Computed values

| formula | symmetry | system | functional | remark | result |
|---|---|---|---|---|---|
| BPSG (Si28B6P4O75 model, Si:B:P = 14:3:2) | - | reaction B-O + HBr → B-Br + H-O of one molecule with one B-O bond, one site chosen for a low-lying TS, bond length 1.37 Å, attacked B neighbors: 3 O, leaving O neighbors: 1 B + 1 Si, B–O–Si angle: 118° | PBE0-D3(BJ) on r²SCAN+rVV10 geometries | the glass is a bond-switching model; the attacked bond doesn't fully break | computed zone-center band gap of the transition-state supercell 6.23 eV; computed supercell band gap at Γ in the product state 6.40 eV |
| amorphous In-Ga-O with In:Ga = 1:2 | - | O vacancy holding one H (charge 0; as H on metal; the missing O was bonded to 1 In and 2 Ga; nearest metals Ga at 1.8 Å, In at 2.2 Å, Ga at 2.3 Å, Ga at 3.3 Å and Ga at 3.7 Å) | HSE06 on r²SCAN geometries | not checked against measurements; a learned potential made the glass; this form is never the stable one in HSE06 | RMS field spread σB of the whole In, Ga and H EPR hyperfine pattern about its center of gravity 104.6 mT; rms EPR linewidth ΔB_rms (whole pattern, In, Ga and H hyperfine structure, top-contributing nucleus left out) 22.3 mT; spin participation ratio (as a fraction of a cell of about 180 atoms) 0.026 |
| ferroelectric Pca2_1 HfO2(001) film sandwiched between Ti-terminated TiN(111) electrodes under short-circuit conditions | - | 8 cation planes thick, rock-salt TiN strained to fit the film, abrupt single-domain model, polarization counted from cubic fluorite, with 1/2 O added for each outermost cation at its top interface, at the top electrode | LDA on r²SCAN+rVV10 geometries | the same calculation in r2SCAN+rVV10 missed its lab check; includes any change in the interface's bonding | change in the interfacial barrier EC − EF on ferroelectric switching (P away from minus toward the electrode) 0.05 eV |
| gas-phase dissociative ionization e⁻ + P(NH2)(OtBu)2 → P(OtBu)2 + NH2⁺ + 2 e⁻ | - | - | r²SCAN-D4//ωB97X-D3(BJ) | not checked against measurements | thermodynamic threshold energy at 0 K 14.42 eV |
| MoSi2(110) surface step MoO2Br(a) → MoO2(a) + Br(a) (tetragonal phase, Mo/Si-terminated) | - | - | optB88-vdW//rev-vdW-DF2 | the same calculation in rev-vdW-DF2 missed its lab check; no saddle, and the path may rise further | maximum energy along the proposed reaction path, relative to the adsorbed reactant 0.13 eV |
| GaSb (gallium antimonide) | - | point defect Be_Ga, under the most favourable growth conditions for the dopant, Δμ_Be = 0 eV and Δμ_Ga = -0.42 eV relative to the elemental phases | r²SCAN+rVV10 with HSE06 band edges + a hydrogenic model with r²SCAN's band mass | an unsure finite-size correction; not checked against measurements | formation energy in the 0 charge state with the Fermi level at the valence band maximum 0.38 eV |
| hexagonal La2O3 | P-3m1 | Al on La's site next to a vacancy of La, charge -3, C1 but nearly Cs symmetry | r²SCAN | - | average distance between the defect Al atom and 4 neighboring O atoms 1.801 Å; total spin magnetic moment 0 μB |
| amorphous In-Ga-Zn-O (In:Ga:Zn = 4:1:1) | - | O atom (bonded to 2 In and 1 Ga; 3.40 Å from the defect) at an O vacancy (charge +2; the missing O was bonded to 3 In; nearest metals In at 2.3 Å, In at 2.4 Å, In at 2.8 Å, In at 3.6 Å and In at 3.6 Å) | r²SCAN | not checked against measurements; a learned potential made the glass; includes a lasting rearrangement of the glass; without the cell's charged background, about 0.2 eV higher per unit of positive charge; with the core hole its sign may differ | initial-state O 1s core-level binding energy shift relative to the O average in the defect-free film -0.20 eV; change in the atom's initial-state O 1s binding energy on introducing the defect 0.23 eV |